Simulation summary

ordered W0.5Mo0.5Al5 (space group P312, No. 149)
functional: SevenNet-l3i5 (machine-learned potential)
E_form: -0.23 eV per atom

Si4GeSn3 (space group Cm)
functional: SCAN
remark: doubtful: it includes the strain energy of another functional's geometry
E_form: 0.21 eV per atom

ordered Ge0.5Si0.5O2 (space group F-43m, No. 216)
functional: GGA-PBE
E_form: -2.14 eV per atom

SnGe4Si7 (space group Cm, No. 8)
functional: DFT-LDA
remark: doubtful: it includes the strain energy of another functional's geometry
E_form: 0.06 eV per atom

TiMoN2 (space group P-6m2)
functional: PET-OMat-S (machine-learned potential)
E_form: -1.02 eV per atom

ZnGeCl6 (space group R-3, No. 148)
functional: WC
remark: doubtful: it includes the strain energy of another functional's geometry
E_form: -0.83 eV per atom

Fe2RuCd (space group Fm-3m, No. 225)
functional: SevenNet-l3i5 (machine-learned potential)
E_form: 0.34 eV per atom

NaBiO2 (space group P6_3/mmc, No. 194)
functional: DFT-LDA
E_form: -1.15 eV per atom